We ran r2SCAN with HSE06 band edges on the interface between beryllium and H-terminated diamond(111) (remark: this method failed its lab check) and found that its electron barrier is 4.80 eV and its hole barrier is 0.50 eV.
When nickel(111) in contact with BaO-terminated cubic perovskite-structured barium titanate (001) is calculated with r2SCAN+rVV10 (remark: the interface didn't stay intact), the spacing is 2.35 Å.
We ran DFT-HSE06 on cubic indium arsenide (110)/tetragonal InGaAs₂(100) [zincblende (110)] (remark: not checked against measurements) and found that its valence offset (film less substrate) is -0.04 eV and its conduction offset (film less substrate) is -0.34 eV.
We ran r2SCAN+rVV10 on cubic yttrium dodecaboride (100) on tetragonal tungsten trioxide (001) (remark: this method failed a lab check: work of separation) and found that its work of separation is 1.66 J/m².
When TiC(111)/4H-SiC(0001) interface with As substituted for Si (3.05×10¹⁴ per cm²) is calculated with DFT-HSE06 (remark: a lone dopant may differ; an idealized interface; the same calculation in r2SCAN failed its lab check on Si and Ge), the energy relative to the main interface site (in place of Si, in the interior of 4H-SiC) is 2.10 eV, the energy relative to the main interface site (in place of Si, in the third atomic layer of 4H-SiC) is 1.29 eV and the energy relative to the main interface site (in place of Si, in the first atomic layer of 4H-SiC) is 0.00 eV.
When C in place of Si at the interface of C54-TiSi2(111) on Si(001) (1.12×10¹⁴ per cm²) is calculated with DFT-HSE06 (remark: another sort of site lies lower; a lone dopant may differ; an idealized interface; the same calculation in r2SCAN failed its lab check), the segregation energy (from the interior of Si) is -1.32 eV, the segregation energy (from the interior of C54-TiSi2) is -3.05 eV, the partition energy (inside C54-TiSi2 less inside Si) is 1.73 eV and the shift of the electron barrier (doped less clean) is -0.02 eV.
We ran r2SCAN+rVV10 on fcc platinum(100) on tetragonal strontium peroxide (001) (remark: this method failed a lab check: work of separation) and found that its work of separation is 1.15 J/m².
When rhombohedral NaTmS₂(101̄4) on tetragonal Si₃Ge(110) [diamond structure (100)] is calculated with r2SCAN+rVV10, the work of separation is 0.66 J/m², the shortest distance across is 2.20 Å and the interface dipole is -0.71 eV.
We ran r2SCAN+rVV10 on P-1 HfZrO4(001) [baddeleyite (001)] on Pca21 ZrO2(100) and found that its work of separation is 3.44 J/m², its shortest distance across is 2.15 Å and its interface dipole is 0.01 eV.
When monoclinic CuAl(001) on cubic lanthanum dihydride (111) is calculated with r2SCAN+rVV10, the work of separation is 1.90 J/m², the shortest distance across is 1.65 Å and the contact potential is 1.90 eV.
When the tetragonal trinickel phosphide (100)/cubic rubidium calcium fluoride (100) interface is calculated with r2SCAN+rVV10 with HSE06 band edges (remark: this method failed a lab check: a barrier's change between two metals on one substrate), the electron barrier is 3.37 eV and the hole barrier is 5.35 eV.
We ran r2SCAN+rVV10 with HSE06 band edges on tantalum(110) in contact with SnO2-terminated cubic perovskite-structured barium stannate (001) and found that its electron barrier is -0.85 eV.
When amorphous Zr₀.₆Al₀.₄O₁.₈ on top of indium antimonide is calculated with DFT-r2SCAN (remark: a learned potential made the glass; this method failed its lab check), the insulator density is 4.509 g/cm³ and the insulator's optical permittivity is 3.832.
We ran r2SCAN with HSE06 band edges on a crystalline chromium gate on amorphous zirconia (remark: a learned potential made the glass; doubtful) and found that its hole barrier is 3.816 eV.
We ran r2SCAN+rVV10 on tetragonal krypton difluoride (112) on monoclinic AlGa₃N₄(010) [wurtzite (11-20)] and found that its work of separation is 1.62 J/m², its shortest distance across is 1.67 Å and its interface dipole is 2.62 eV.
When WSe2 on Cu2WS4 is calculated with r2SCAN+rVV10 with HSE06 band edges (remark: this method failed a lab check: barrier for holes), the hole barrier from the lower sheet into the upper is -1.079 eV.